formula, symmetry, functional, remark, result
Lu2Sr3O5Te, "P4/mmm, No. 123", DFT (r2SCAN), -, calculated smallest direct gap 2.895 eV
MoW2ZrC4, "C2/m, No. 12", DFT (r2SCAN), -, lattice constant a 10.39 Å; lattice constant b 3.115 Å; lattice constant c 5.520 Å; density 11.35 g/cm³; mean distance to the nearest neighbour 2.151 Å; β of the conventional cell 99.36 °
MgGa2O4 (magnesium gallium oxide), "Cmce, No. 64", MACE-MPA-0 (machine-learned potential), -, lowest optical phonon at the zone centre (negative if imaginary) 118.8 cm⁻¹
Ti3Ag3Pd2, R-3m, EAM (force field), without LO-TO splitting, highest zone-center phonon 289 cm-1